{"formula": "Hg₂InSbTe₂", "sg": "P3m1", "xc": "r2SCAN+rVV10", "shear modulus μ [GPa]": 13, "Young's modulus (Y) [GPa]": 34}